PBEsol ΔSCF on r2SCAN+rVV10 geometries run on bare amorphous InGaZnO4, C atom (in C2H6Ga; bonded to 3 H and Ga; C-Ga 1.96 Å) of reacted GaMe3 (split into C2H6Ga (on O) and CH3 (on Ga)), coverage 0.86 per nm² (remark: its lab check passed, but had no case like this; one small patch, and a learned potential made the glass; other products may be lower) finished: C 1s XPS peak position on a binding-energy scale zeroed at the adsorbate-free surface's vacuum level and calibrated with one measured line = 289.51 eV
PBEsol ΔSCF on r2SCAN+rVV10 geometries run on Cl–Si(100)(2×1) with one Si–Cl bond per dimer atom, C atom (in CH2O2; bonded to H and 2 O, and to Si of the surface) of reacted HCOOH (inserted into a surface Si-Si bond), adsorbed at a surface density of 0.85 × 10¹⁴ per cm² (remark: other products may be lower) finished: C 1s XPS peak position on a binding-energy scale zeroed at the adsorbate-free surface's vacuum level and calibrated with one measured line = 292.41 eV
HSE06 ΔSCF on r2SCAN+rVV10 geometries run on OH-terminated α-cristobalite SiO2(101) bearing 4.9 single Si–OH groups per square nanometer, C atom (in C4H12NO3Si; bonded to 3 H and N) of the adsorbed product of the step O-SiMe2(NMe2)* + O3 → O-SiMe2(NMeCH2-OOOH)* (earlier: SiMe2(NMe2)2 binds at O-H and loses NMe2 as HNMe2), adsorbed at a surface density of 0.61 × 10¹⁴ per cm² (remark: its lab check passed, but had no case like this; the product may have lower forms) finished: C 1s XPS peak position on a binding-energy scale zeroed at the adsorbate-free surface's vacuum level and calibrated with one measured line = 291.56 eV
PBEsol ΔSCF on r2SCAN+rVV10 geometries run on clean Ir(111), C atom (in C9H17N2Zr; bonded to 3 H and N; one of 4 alike) of reacted ZrCp(NMe2)3 (split into C9H17N2Zr (on Ir) and C2H6N (on Ir)), adsorbed at a surface density of 0.98 × 10¹⁴ per cm² (remark: its lab check passed, but had no case like this; other products may be lower) finished: C 1s binding energy (referenced to the Fermi level, calibrated to one measured line) = 285.12 eV
PBEsol ΔSCF on r2SCAN+rVV10 geometries run on bare Co(0001), C atom (in C2H5; bonded to 2 H and C, and to 3 Co of the surface) of reacted AlEt3 (split into C4H10Al (on Co) and C2H5 (on Co)), coverage 1.19 per nm² (remark: its lab check passed, but had no case like this; other products may be lower) finished: C 1s binding energy (referenced to the Fermi level, calibrated to one measured line) = 284.30 eV
PBEsol ΔSCF on r2SCAN+rVV10 geometries run on amorphous Al2O3 with 7.2 OH groups/nm², C atom (bonded to 3 H and N; one of 3 alike) of intact adsorbed NMe3, adsorbed at a surface density of 0.90 × 10¹⁴ per cm² (remark: one small patch, and a learned potential made the glass; the surface is metastable, as it has a lower form) finished: C 1s XPS peak position on a binding-energy scale zeroed at the adsorbate-free surface's vacuum level and calibrated with one measured line = 291.09 eV
PBEsol ΔSCF on r2SCAN+rVV10 geometries run on gaseous tris(diethylamido)gallium (Ga(NEt2)3), C atom (bonded to 3 H and C; one of 6 alike), isolated molecule (remark: its lab check passed, but lacked some of these elements) finished: vacuum-referenced C 1s core-level binding energy calibrated against one experimental peak = 290.08 eV, C 1s XPS peak shift in binding energy, referenced to C with 4 bonded H neighbours in CH4 vapour = -0.76 eV
r2SCAN ΔSCF on r2SCAN+rVV10 geometries run on clean RuAl(110), C atom (in CH3; bonded to 3 H, and to 2 Ru of the surface) of reacted SiHMe3 (split into C2H6Si (on Ru), H (on Ru) and CH3 (on Ru)), adsorbed at a surface density of 1.00 × 10¹⁴ per cm² (remark: its lab check passed, but had no case like this; other products may be lower) finished: C 1s binding energy (referenced to the Fermi level, calibrated to one measured line) = 283.74 eV
PBEsol ΔSCF on r2SCAN+rVV10 geometries run on clean Mo(110), C atom (in C8H10O2Ru; bonded to 3 H and C; one of 2 alike) of the adsorbed product of the step Ru(dmbd)(CO)3 → Ru(dmbd)(CO)2* + CO* (dmbd = 2,3-dimethylbutadiene), adsorbed at a surface density of 0.89 × 10¹⁴ per cm² (remark: its lab check passed, but had no case like this; the product may have lower forms; a charge-transfer final state, so the main line may lie higher) finished: C 1s binding energy (referenced to the Fermi level, calibrated to one measured line) = 284.82 eV
r2SCAN ΔSCF on r2SCAN+rVV10 geometries run on clean Rh(111), C atom (bonded to 3 H and Al, and to Rh of the surface) of intact adsorbed AlMe2(OiPr), adsorbed at a surface density of 1.01 × 10¹⁴ per cm² (remark: its lab check passed, but had no case like this; partly dissociated, with a bond stretched by over 18%; at best metastable, as a reacted form is lower) finished: C 1s binding energy (referenced to the Fermi level, calibrated to one measured line) = 283.62 eV
HSE06 ΔSCF on r2SCAN+rVV10 geometries run on bixbyite-phase In2O3(111) after hydroxylation, with 3.4 OH/nm² in bridging positions, C atom (in C6H18HfN3; bonded to 3 H and N; one of 6 alike) of the adsorbed product of the step O-H* + Hf(NMe2)4 → O-Hf(NMe2)3* + HNMe2, adsorbed at a surface density of 0.56 × 10¹⁴ per cm² (remark: its lab check passed, but had no case like this; the product may have lower forms) finished: C 1s XPS peak position on a binding-energy scale zeroed at the adsorbate-free surface's vacuum level and calibrated with one measured line = 289.57 eV
r2SCAN ΔSCF on r2SCAN+rVV10 geometries run on clean W(110), C atom (in CH3; bonded to 3 H, and to 3 W of the surface) of reacted SiMe3(NHSiMe3) (split into C5H16NSi2 (on W) and CH3 (on W)), adsorbed at a surface density of 0.88 × 10¹⁴ per cm² (remark: its lab check passed, but had no case like this; other products may be lower) finished: C 1s binding energy (referenced to the Fermi level, calibrated to one measured line) = 284.41 eV
r2SCAN ΔSCF on r2SCAN+rVV10 geometries run on gaseous bis(1-dimethylamino-2-propoxo)nickel (Ni(dmap)2), C atom (bonded to H, O and 2 C; one of 2 alike), molecule in vacuo (remark: its lab check passed, but lacked some of these elements) finished: vacuum-referenced C 1s core-level binding energy calibrated against one experimental peak = 291.00 eV, C 1s XPS peak shift in binding energy, referenced to C with 4 bonded H neighbours in CH4 vapour = 0.16 eV, initial-state term of ΔEB(C 1s) relative to C attached to 4 H in CH4 gas = 1.36 eV, screening contribution to the C 1s binding energy shift with respect to C bound to 4 H atoms in gaseous CH4 = -1.20 eV
HSE06 ΔSCF on r2SCAN+rVV10 geometries run on amorphous HfO2 with 6.7 OH groups/nm², C atom (bonded to 3 H and Si; one of 3 alike) of intact adsorbed SiMe3Cl, adsorbed at a surface density of 0.84 × 10¹⁴ per cm² (remark: its lab check passed, but had no case like this; one small patch, and a learned potential made the glass) finished: C 1s XPS peak position on a binding-energy scale zeroed at the adsorbate-free surface's vacuum level and calibrated with one measured line = 289.24 eV
PBEsol ΔSCF on r2SCAN+rVV10 geometries run on hydroxylated hexagonal La2O3(0001), with 10.0 OH per nm², C atom (in C2H5S; bonded to 2 H, C and S) of the adsorbed product of the step OH* + EtSH → SEt* + H2O, coverage 0.83 per nm² (remark: its lab check passed, but had no case like this; one of several forms of this termination; the surface is metastable, as it has a lower form; the product may have lower forms; a little less sure, as it converged slowly) finished: C 1s XPS peak position on a binding-energy scale zeroed at the adsorbate-free surface's vacuum level and calibrated with one measured line = 289.29 eV
r2SCAN ΔSCF on r2SCAN+rVV10 geometries run on GaN(10-10) surface with every topmost Ga capped by one NH2 and every topmost N by one H, C atom (in C6H6N; bonded to H and 2 C; one of 5 alike) of the adsorbed product of the step NH2* + aniline → NHPh* + NH3, adsorbed at a surface density of 1.01 × 10¹⁴ per cm² (remark: its lab check passed, but had no case like this; the product may have lower forms) finished: C 1s XPS peak position on a binding-energy scale zeroed at the adsorbate-free surface's vacuum level and calibrated with one measured line = 288.19 eV
HSE06 ΔSCF on r2SCAN+rVV10 geometries run on surface-hydroxylated m-ZrO2(-111) (4.5 OH_br/nm²), C atom (in C6H13S; bonded to 3 H and C) of reacted HexSH (split into C6H13S (on Zr) and H (on O)), adsorbed at a surface density of 0.75 × 10¹⁴ per cm² (remark: its lab check passed, but had no case like this; other products may be lower) finished: C 1s XPS peak position on a binding-energy scale zeroed at the adsorbate-free surface's vacuum level and calibrated with one measured line = 289.26 eV
r2SCAN ΔSCF on r2SCAN+rVV10 geometries run on clean TiN(100), C atom (bonded to N and 2 C; 3.3 Å above the adsorbate-free surface's top heavy atom) of intact adsorbed benzotriazole, adsorbed at a surface density of 0.86 × 10¹⁴ per cm² (remark: its lab check passed, but had no case like this) finished: C 1s binding energy (referenced to the Fermi level, calibrated to one measured line) = 286.06 eV
RPBE ΔSCF on r2SCAN+rVV10 geometries run on clean Ru(0001), C atom (bonded to 2 H, O and C) of intact adsorbed SiMe3(OEt), adsorbed at a surface density of 0.99 × 10¹⁴ per cm² (remark: its lab check passed, but had no case like this; at best metastable, as a reacted form is lower) finished: C 1s binding energy (referenced to the Fermi level, calibrated to one measured line) = 286.22 eV
HSE06 ΔSCF on r2SCAN+rVV10 geometries run on β-Si3N4(0001) with 6.0 NH2 and 6.0 NH per nm², C atom (in C4H12HfN2; bonded to 3 H and N; one of 4 alike) of the adsorbed product of the step N-H* + N-Hf(NMe2)3* → (N)2Hf(NMe2)2* + HNMe2 (earlier: Hf(NMe2)4 binds at N-H and loses NMe2 as HNMe2), coverage 0.67 per nm² (remark: its lab check passed, but had no case like this; the product may have lower forms) finished: C 1s XPS peak position on a binding-energy scale zeroed at the adsorbate-free surface's vacuum level and calibrated with one measured line = 289.77 eV
r2SCAN ΔSCF on r2SCAN+rVV10 geometries run on clean Cu(111), C atom (bonded to 3 H and C; one of 4 alike) of intact adsorbed SiH3(NiPr2), adsorbed at a surface density of 1.14 × 10¹⁴ per cm² (remark: its lab check passed, but had no case like this; at best metastable, as a reacted form is lower; the hole is probably overscreened in this small cell) finished: C 1s binding energy (referenced to the Fermi level, calibrated to one measured line) = 284.58 eV
RPBE ΔSCF on r2SCAN+rVV10 geometries run on gaseous tetrakis(tert-butoxo)tin (Sn(OtBu)4), C atom (bonded to O and 3 C; one of 4 alike), molecule in vacuo finished: vacuum-referenced C 1s core-level binding energy calibrated against one experimental peak = 291.62 eV, C 1s XPS peak shift in binding energy, referenced to C with 4 bonded H neighbours in CH4 vapour = 0.78 eV
RPBE ΔSCF on r2SCAN+rVV10 geometries run on gaseous trimethylbismuth (BiMe3), C atom (bonded to 3 H and Bi; one of 3 alike), molecule in vacuo (remark: its lab check passed, but lacked some of these elements) finished: vacuum-referenced C 1s core-level binding energy calibrated against one experimental peak = 289.45 eV, C 1s XPS peak shift in binding energy, referenced to C with 4 bonded H neighbours in CH4 vapour = -1.39 eV
PBEsol ΔSCF on r2SCAN+rVV10 geometries run on gaseous bis(1-dimethylamino-2-methyl-2-propoxo)germanium (Ge(dmamp)2), C atom (bonded to 3 H and N; the lower in binding energy of 2 such; one of 2 alike), molecule in vacuo finished: vacuum-referenced C 1s core-level binding energy calibrated against one experimental peak = 290.84 eV, C 1s XPS peak shift in binding energy, referenced to C with 4 bonded H neighbours in CH4 vapour = 0.00 eV